| Formula | Space group | System | Method | Remark | Result |
|---|---|---|---|---|---|
| Cd₂Hg₂STe₃ | Pmm2 | arsenic substituting for tellurium (As(Te)) (site 1 of 3), 1 of 12 replaced | hybrid DFT (HSE06) | doubtful: it includes the strain energy of another functional's geometry | substitution energy E_sub 1.5 eV |
| 4Ha-tantalum(IV) selenide | - | - | optB86b-vdW | - | electronic DOS in a window of about ±0.4 eV centered on the Fermi energy 0.675 states/eV per atom |
| Rh₂NiZn₃ | P-3m1 | (10-10) surface, slab thickness = 3.6 Å | BEEF-vdW | - | electronic DOS in a window of about ±0.2 eV centered on the Fermi energy 1.357 states/eV per atom |
| Ta₃WMo₂N₄ | P4mm | neutral missing molybdenum atom (V(Mo)) (5-fold site), 40-atom cell, chemical potentials of the pure elements | WC | doubtful: it includes the strain energy of another functional's geometry | E_form 1.1 eV |